lithium barium fluoride (LiBaF3) (space group Pm-3m, No. 221), Ca_{Ba}, substitution level 1/8; PBE; lattice constant a 4.046 Å; change in volume per atom 0.126 %
Ga2AlAs3 (space group Cm, No. 8), biaxial ε∥ = -1.6% in (10-10) ∥ {211}_cubic; PBE; lattice constant a 7.094 Å; lattice constant b 4.006 Å; lattice constant c 9.808 Å
yttrium niobate (YNbO4) (space group P2/c, No. 13); r²SCAN; lattice constant a 5.108 Å; lattice constant b 5.432 Å; lattice constant c 5.313 Å; density 5.566 g/cm³; mean distance to the nearest neighbour 1.969 Å; β of the conventional cell 95.67 °; vs experiment: YNbO4 (C2/c): density = 5.52 g/cm³
GaAlN2 (space group P3m1); PBEsol; lattice constant a 3.147 Å; lattice constant c 10.18 Å
weberite-type La3TaO7; r²SCAN; lattice constant a 11.19 Å; lattice constant b 7.577 Å; lattice constant c 7.776 Å; density 7.149 g/cm³; mean distance to the nearest neighbour 2.161 Å; mean distance from La to its 4 nearest neighbours 2.422 Å
GeSiCSn (space group R3m, No. 160); PBE; lattice constant a 3.768 Å; lattice constant c 18.55 Å; density 5.056 g/cm³; mean distance to the nearest neighbour 2.110 Å; shortest distance between two atoms 1.897 Å
IGZO (InGaZnO4) (space group R3m, No. 160), N_{O} (next to 3 In and 1 Zn), substitution level 1/16; PBE; lattice constant a 3.354 Å; lattice constant c 26.25 Å; mean distance from the doped site to its 4 nearest neighbours 2.157 Å; change in volume per atom 0.390 %
ScNi2 (space group Fd-3m), Cu substituting for Ni, 1 in 16; PBEsol; lattice constant a 6.827 Å; mean distance from the doped site to its 6 nearest neighbours 2.418 Å; change in volume per atom 0.522 %